In the lab, unstrained CdAs2O6 (PbSb2O6 type, P-31m) shows a = 4.83, c = 4.87 Å. We ran DFT-PBEsol on cadmium metaarsenate (CdAs2O6) (space group P-31m) (under biaxial strain of +3% in the (0001) plane) and found that its a is 5.027 Å, its cell parameter along the c axis is 4.766 Å, its mass per unit volume is 5.705 g/cc, its average nearest-neighbor distance is 1.929 Å, its d_min(As–first shell) is 1.878 Å and its d_max from As to its first coordination shell is 1.878 Å.
When Hf9MoMn3P (space group P6_3/mmc) is calculated with DFT-PBE, the a is 8.503 Å and the cell parameter along the c axis is 8.307 Å.
When an isolated sheet of Ta2PdS6 is calculated with DFT-PBEsol, the a is 3.233 Å, the unit cell dimension b is 18.01 Å, the average nearest-neighbor distance is 2.391 Å, the separation of the outermost nuclei along the surface normal is 3.650 Å, the d_min(S–first shell) is 2.327 Å and the d_max from S to its first coordination shell is 2.587 Å.
We ran DFT-PBEsol on ordered Sc0.5Ga0.5N (space group R-3m) (under biaxial strain of +0.5% in the (0001) plane) and found that its a is 3.121 Å, its cell parameter along the c axis is 14.72 Å, its mass per unit volume is 5.727 g/cc, its average nearest-neighbor distance is 2.167 Å, its d_min(Sc–first shell) is 2.204 Å and its d_max from Sc to its first coordination shell is 2.204 Å.
When BaSr2Sn3O9 (space group P4/mmm) (under biaxial strain of -3% in the (001) plane) is calculated with DFT-PBEsol, the a is 3.962 Å, the cell parameter along the c axis is 12.47 Å, the mass per unit volume is 6.892 g/cc, the average nearest-neighbor distance is 2.165 Å, the d_min(Sn–first shell) is 1.981 Å and the d_max from Sn to its first coordination shell is 2.112 Å.
We ran DFT-PBE on Hf4TiCN4 (space group R3m) (-0.75% strain applied along the [11-20] axis) and found that its a is 3.190 Å, its cell parameter along the c axis is 39.01 Å, its mass per unit volume is 12.09 g/cc, its average nearest-neighbor distance is 2.231 Å, its d_min(C–first shell) is 2.181 Å and its d_max from C to its first coordination shell is 2.251 Å.
When Dy2Pt2Ni3Sn3 (space group Ibam) is calculated with DFT-PBE, the a is 11.41 Å, the unit cell dimension b is 11.44 Å and the cell parameter along the c axis is 5.963 Å.
When YSc2InN4 (space group R-3m) (under biaxial strain of -1% in the (10-10) plane) is calculated with DFT-PBEsol, the a is 3.285 Å, the cell parameter along the c axis is 31.39 Å, the mass per unit volume is 5.985 g/cc, the average nearest-neighbor distance is 2.267 Å, the d_min(Y–first shell) is 2.358 Å and the d_max from Y to its first coordination shell is 2.369 Å.
In the lab, PbSnO3 (phase not stated) shows a density of 8.1 g/cm³. We ran DFT-PBE on lead metastannate (PbSnO3) (space group Amm2) and found that its a is 4.119 Å, its unit cell dimension b is 5.851 Å, its cell parameter along the c axis is 5.910 Å, its mass per unit volume is 8.718 g/cc, its average nearest-neighbor distance is 2.121 Å and its d_min(Sn–first shell) is 2.041 Å.
Experiment gives unstrained SiC (21R, R3m) a = 3.079, c = 52.89 Å. Experiment gives unstrained SiC (moissanite, P63mc) a density of 3.22 g/cm³ (single crystal). When 24R-silicon carbide (under biaxial strain of +0.8% in the (10-10) plane) is calculated with DFT-PBE, the a is 3.096 Å, the cell parameter along the c axis is 61.21 Å, the mass per unit volume is 3.129 g/cc, the average nearest-neighbor distance is 1.898 Å, the d_min(C–first shell) is 1.897 Å and the d_max from C to its first coordination shell is 1.916 Å.
We ran rev-vdW-DF2 on MgSn3O4 (space group Pmm2) (at a pressure of 4.5 GPa) and found that its a is 3.738 Å, its unit cell dimension b is 7.660 Å, its cell parameter along the c axis is 4.406 Å, its mass per unit volume is 5.849 g/cc and its average nearest-neighbor distance is 2.097 Å.
Measurements on unstrained LiMnAs (LiMnP type, P4/nmm) find a density of 4.02 g/cm³ (measured density). We ran DFT-PBEsol on LiMnAs (space group P4/nmm) (+1% strain applied along the [110] axis) and found that its a is 3.696 Å, its cell parameter along the c axis is 6.339 Å, its mass per unit volume is 5.247 g/cc, its average nearest-neighbor distance is 2.481 Å, its d_min(Li–first shell) is 2.659 Å and its d_max from Li to its first coordination shell is 2.844 Å.
We ran DFT-PBE on Au4Cu2Pd3Sb3 (space group P3m1) and found that its a is 4.289 Å, its cell parameter along the c axis is 15.86 Å, its mass per unit volume is 10.51 g/cc and its average nearest-neighbor distance is 2.633 Å.
When YInO2Se (space group P2/m) (at a pressure of 10 GPa) is calculated with DFT-PBEsol, the a is 4.397 Å, the unit cell dimension b is 3.353 Å, the cell parameter along the c axis is 5.894 Å, the mass per unit volume is 6.291 g/cc, the average nearest-neighbor distance is 2.241 Å and the avg. NN distance at the Y site (2 neighbors) is 2.103 Å.
We ran DFT-PBEsol on ordered Ta5Ge2.5Si0.5 (space group Fmm2) (under biaxial strain of -1.2% in the (001) plane) and found that its a is 9.205 Å, its unit cell dimension b is 11.79 Å, its cell parameter along the c axis is 9.398 Å, its mass per unit volume is 14.33 g/cc, its average nearest-neighbor distance is 2.588 Å and its d_min(Ge–first shell) is 2.507 Å.
When Mn2SO4F2 (space group C2/c) is calculated with PBE+U, the a is 12.18 Å, the unit cell dimension b is 4.466 Å, the cell parameter along the c axis is 8.075 Å and the β (conventional cell) is 114.4 deg.
When Pb2MnS3 (space group C2/m) is calculated with DFT-PBEsol, the a is 6.834 Å, the unit cell dimension b is 3.925 Å, the cell parameter along the c axis is 9.930 Å, the mass per unit volume is 7.051 g/cc, the average nearest-neighbor distance is 2.750 Å and the β (conventional cell) is 90.09 deg.
We ran DFT-PBEsol on B2Nb2SO7 (space group Cm) (under biaxial strain of -3% in the (010) plane) and found that its a is 8.364 Å, its unit cell dimension b is 6.333 Å, its cell parameter along the c axis is 5.434 Å, its mass per unit volume is 5.110 g/cc, its average nearest-neighbor distance is 1.580 Å and its d_min(S–first shell) is 1.844 Å.
We ran DFT-r2SCAN on GeSi4C5 (space group Cm) and found that its a is 16.57 Å, its unit cell dimension b is 3.076 Å, its cell parameter along the c axis is 4.469 Å, its mass per unit volume is 3.709 g/cc, its average nearest-neighbor distance is 1.819 Å and its β (conventional cell) is 105.6 deg.
We ran DFT-PBEsol on Cs2HgTiF6 (space group Fm-3m) (at a pressure of 3 GPa) and found that its a is 9.218 Å, its mass per unit volume is 5.328 g/cc, its average nearest-neighbor distance is 2.238 Å and its avg. NN distance at the Ti site (6 neighbors) is 1.865 Å.
When AuLi7O4 (space group R-3m) (at a pressure of 4 GPa) is calculated with DFT-PBE, the a is 5.936 Å, the cell parameter along the c axis is 14.19 Å, the mass per unit volume is 3.561 g/cc, the average nearest-neighbor distance is 1.791 Å, the d_min(Au–first shell) is 2.024 Å and the d_max from Au to its first coordination shell is 2.024 Å.
We ran DFT-PBEsol on BiCoS3 (space group P4mm) (-1% uniaxial strain along [001]) and found that its a is 4.080 Å, its mass per unit volume is 6.240 g/cc, its average nearest-neighbor distance is 2.296 Å, its d_min(Bi–first shell) is 2.805 Å, its d_max from Bi to its first coordination shell is 3.042 Å and its average lateral strain is 0.485 %.
We ran PBE+D3(BJ) on ZrPtSe4 (space group P2/m) (-1.5% uniaxial strain along [100]) and found that its a is 5.801 Å, its unit cell dimension b is 3.764 Å, its cell parameter along the c axis is 6.055 Å, its mass per unit volume is 7.574 g/cc, its average nearest-neighbor distance is 2.583 Å and its d_min(Zr–first shell) is 2.664 Å.
When Zr3Mo4CrN8 (space group P3m1) (-1.6% strain applied along the [0001] axis) is calculated with DFT-PBEsol (remark: doubtful), the a is 2.925 Å, the cell parameter along the c axis is 22.29 Å, the mass per unit volume is 8.263 g/cc, the average nearest-neighbor distance is 2.165 Å, the d_min(Mo–first shell) is 2.156 Å and the d_max from Mo to its first coordination shell is 2.184 Å.